Computed values

The point defect Fe_Al in ordered Ga₀.₇₅Al₀.₂₅P (space group P4̄3m, no. 215) (an ordered alloy) was studied in r²SCAN, where its Bader charge on Fe for defect charge state q = 0 equals 0.94 e, its Bader charge on Fe for defect charge state q = -1 equals 0.80 e and its Bader charge on Fe for defect charge state q = -2 equals 0.55 e.